[HSE06] zincblende ZnTe, zinc vacancy, global-minimum configuration found for each charge state (remark: a charge isn't stable at this strain; not checked against measurements): transition level above the valence band top at +2% biaxial strain in the (001) plane in the most favourable orientation (-1/-2) = 0.387 eV